First-principles data

SnSi2C3 (#119), -2.4% biaxial strain in the (001) plane by SCAN => conduction-band effective mass 0.30 m_e
WO3 (P4/nmm) by PBEsol => lowest zone-center optical phonon frequency (negative if imaginary) -153.0 cm⁻¹
A-site-ordered spinel CuGaCr4S8 by PBE => E_form -0.71 eV/atom
WSO6 (#123) by PBE => lowest zone-center optical phonon frequency (negative if imaginary) -708.4 cm⁻¹
Pb3Si2C (I-4m2) by SevenNet-l3i5 (machine-learned potential) => lowest zone-center optical phonon frequency (negative if imaginary) 47.41 cm⁻¹
CuPt-ordered In2PAs (R3m), -1% uniaxial strain along [0001] by GFN1-xTB (tight binding) => average volume per atom 27.1 Å³ per atom
Pb3HgSTe3 (#156) by PET-OMat-S (machine-learned potential) (remark: without LO-TO splitting) => highest-frequency Γ mode without LO–TO splitting 204 cm⁻¹
CoNi3Si8 (#221), +0.8% biaxial strain in the (110) plane by MS2 => calculated electronic band gap 0.00 eV